Computed values

## bare W(110), reaction Hf(NMe2)4 → Hf(NMe2)3* + NMe2* (Hf(NMe2)4 = tetrakis(dimethylamido)hafnium) at a full inhibitor layer of aniline (bound by aniline → C6H6N* + ½ H2; 2.7 per nm²), 1.48 nm² cell
r²SCAN+rVV10 results
remark: the inhibitors move aside, over an unknown barrier
dTS(Hf–N), reacting atoms: 3.06 Å
dTS(N–W), reacting atoms: 2.40 Å